H loss from cyclo[C(CH2CH3)CH(O)CHCHCH]* to the surface, giving cyclo[C(CHCH3)CH(O)CHCHCH]* + H*, on Rh(100) by r2SCAN+rVV10//rev-vdW-DF2 (remark: the same calculation in rev-vdW-DF2 missed its lab check) => activation barrier relative to the adsorbed reactant 0.46 eV